According to MS0, hexagonal Mg₂TaAlB₈ [P6/mmm, hexagonal] has an average volume per atom of 9.1 A^3/atom.
At the GAM level, Zn4SeSPo2 [I-4] (+2% uniaxial strain along [110]) shows an average volume per atom of 28.9 A^3/atom.